DFT results

DD-PBE0 on HSE06 geometries predicts that a gold substitutional on zirconium in monoclinic zirconia (charge +2, spin 1/2, about C1 symmetry) has a net unpaired spin on all gold atoms combined of 0.00 electrons, a net unpaired spin on all oxygen atoms combined of 1.04 electrons and a net unpaired spin on all zirconium atoms combined of -0.03 electrons.
transition-state theory on HSE06-D3(BJ)//r2SCAN+rVV10 predicts that the reaction O-Mn(EtCp)* + H2S → O-Mn(SH)* + EtCpH (co-reactant's ligand exchange; following O-H* + Mn(EtCp)2 → O-Mn(EtCp)* + EtCpH; the grafted Mn is bonded to one O and one OH of the surface) on hydroxylated α-cristobalite SiO$_2$(101) with 4.9 single silanols per nm² (1.63 nm² cell) (remark: r2SCAN+rVV10 missed its lab check on barriers; the products lie above the transition state) has a log10[k(300 °C)/s⁻¹], starting from the adsorbed state of 7.9 and a log10[k(400 °C)/s⁻¹], starting from the adsorbed state of 8.5.
PBEsol on rescaled r2SCAN geometries predicts that the Cl-Cl pair (Cl on Mo's site) in Mo (Im-3m) (108-site supercell, 2.59 Å apart, on lattice sites 2.73 Å apart, sharing no host neighbours) (remark: the same calculation in r2SCAN missed its lab check on indium's pairs in Cu and Ag) has an E$_b$ (positive if bound) of 0.748 eV.
DFT-PBEsol gives the band of the rock of NH2 bonded to Hf and Si (mixed with the twist of NH2 bonded to Hf and Si; one mode per cell) at the reacting site before the step N-HfCl3* + N2H4 → N-HfCl2(NHNH2)* + HCl (earlier: HfCl4 binds at N-H and loses Cl as HCl) on β-Si$_3$N$_4$(0001) with NH$_2$ and NH coverages of 6.0 and 6.0 nm⁻² (1.5 nm² cell) (remark: not checked against measurements; less sure, as it couples to atoms that were held) a per-cell infrared absorption intensity for light polarized normal to the surface of 12 km/mol.
hybrid DFT (HSE06) gives a pair made of an aluminum substitutional on hafnium and a zirconium substitutional on hafnium in monoclinic hafnium oxide (P2$_1$/c) (charge 0, spin 1/2, about C1 symmetry, nucleus: O with 1 Al at 2.12 Å and 2 Hf at 2.29 Å, with the most spin) (remark: a lower, rearranged state exists) a principal component of A(¹⁷O) with the smallest absolute value of 78.0 MHz, an intermediate-magnitude principal value of the ¹⁷O hyperfine tensor of 78.9 MHz, a largest-magnitude principal value of the ¹⁷O hyperfine tensor of -306 MHz and a core contribution to the ¹⁷O Fermi contact term of 109 MHz.
DFT (r2SCAN) gives Mg on Si's site at the Si core of the 30° Shockley partial in SiC (F-43m) (Burgers vector 1/6⟨112⟩, line along ⟨110⟩, glide plane (111), core structure: glide set, with its core atoms paired along the line, one defect per 12.3 Å of line) a nearest-neighbor distance of Mg in bulk, q = -1 of 2.06 angstrom, a net charge on the magnesium atom from Löwdin population analysis, for the bulk defect with total charge -1 of 1.55 e and a Hirshfeld magnetic moment of Mg in the bulk in charge state -1 of 0.06 μ_B.
HSE06 ΔSCF on r2SCAN+rVV10 geometries predicts that an O atom (in C5H6F3O2; bonded to C, and to Si of the surface; accepting an H bond from O) of reacted trifluoroacetylacetone (enol) (turned into C5H6F3O2 (with H from the slab, on Si)) on Si(100)-(2×1):H with H–Si–Si–H dimers (coverage 0.85 per nm²) (remark: not checked against measurements; other products may be lower) has a core-level O 1s binding-energy shift (relative to O bonded to C in gaseous Htfac) of -1.18 eV.
LC-ωPBE-D3(BJ)/SMD//B3LYP-D4 predicts that the aqueous scission of the germanium–oxygen bond in GeF$_3$-OGe(OH)$_3$ (a molecular model for GeO$_2$) by HF in the presence of H$_3$O⁺ (3 further explicit waters, etchant at 1 mol/L, its parts already together, associative path) (remark: this method missed its lab check; the change with temperature is unreliable) has a common logarithm of the transition-state theory (TST) rate per bond per second with 1 molar pre-associated etchant at 80 °C of 6.5.